Calculated properties

Q: What does PBE give for TiHfPb2O6 (Pmm2, no. 25) (uniaxially strained by +2% along [010], zero transverse strain)?
A: The computed band-gap energy is 2.25 eV.

Q: What does HSE06 give for Ga2InP2As (P3m1, no. 156)?
A: The computed band-gap energy is 1.08 eV.